Computed values

Task: estimate the HSE06 result for Ni on La's site in hexagonal La2O3 (P-3m1) (charge -2, spin 1/2, about C1 symmetry, nucleus: Ni with 3 O at 1.94 to 2.10 Å and 2 La at 3.00 to 3.02 Å, part of the defect and with the most spin) (remark: transition-metal guests' couplings missed their lab check; much of the isotropic part may be the PAW potential's error; the orbital term is left out, and may be large).
Answer: isotropic ⁶¹Ni hyperfine coupling a 56.4 MHz

Q: What does PBEsol on HSE06 geometries give for interstitial Ni in alpha-Al2O3 (R-3c) (charge +2, spin 1, about S6 symmetry, nucleus: Ni with 6 O at 1.97 Å and 2 Al at 2.24 Å, part of the defect and with the most spin) (remark: transition-metal guests' couplings missed their lab check; much of the isotropic part may be the PAW potential's error; the orbital term is left out, and may be large)?
A: The isotropic ⁶¹Ni hyperfine coupling a is 56.8 MHz.